Q: What does r²SCAN+rVV10 give for a surface O atom (bonded to 2 Ti, and to Si of the adsorbate; 0.7 Å below the adsorbate-free surface's top heavy atom) beside intact adsorbed Si(nPr)Cl3 on hydroxylated anatase TiO2(001), with 4.7 terminal OH per nm² (coverage 0.78 per nm²) (remark: the real surface's full reconstruction is left out)?
A: The d_min(O–Ti) is 2.04 Å, the length of the longest oxygen–titanium bond is 2.14 Å and the bond length between surface O and adsorbate Si is 1.66 Å.